DFT results

Task: estimate the r²SCAN+rVV10 with HSE06 band edges result for GeS(100) deposited on NaCl(110).
Answer: hole barrier from GeS into NaCl 2.66 eV and electron barrier from NaCl into GeS -2.33 eV

Q: What does dielectric-dependent PBE0 give for amorphous P0.9Al0.1O2.4 on GaN (remark: a learned potential made the glass)?
A: The computed energy gap of the insulator is 9.35 eV.

Task: estimate the r²SCAN+rVV10 with HSE06 band edges result for Fm-3m SrF2(110) on P3221 SiO2(01-11).
Answer: hole barrier from SrF2 into SiO2 0.839 eV and electron barrier from SiO2 into SrF2 2.05 eV

Q: What does r²SCAN+rVV10 with HSE06 band edges give for ZnAl2O4(100) deposited on InP(100), lattice match 2?
A: The hole barrier from ZnAl2O4 into InP is -2.66 eV and the electron barrier from InP into ZnAl2O4 is 2.00 eV.

Q: What does DFT (r2SCAN) give for tetragonal Pd6As (P4/mmm, tetragonal)?
A: The work of adhesion to MgO(001) (r2SCAN) is 0.59 J/m².

Task: estimate the r²SCAN+rVV10 result for PbClF(001)/GaAs(100).
Answer: work of separation (WoS) 0.495 J/m², minimum interfacial distance 2.81 Å and interface dipole (ID) -0.179 eV

Q: What does r²SCAN+rVV10 give for ZrSiO4(100) with a Pt(001) overlayer?
A: The interfacial distance is 1.88 Å.

Q: What does r²SCAN+rVV10 give for hexagonal CdS(10-10)/ZrSiO4(100)?
A: The work of separation (WoS) is 0.373 J/m², the minimum interfacial distance is 2.42 Å and the interface dipole (ID) is 0.816 eV.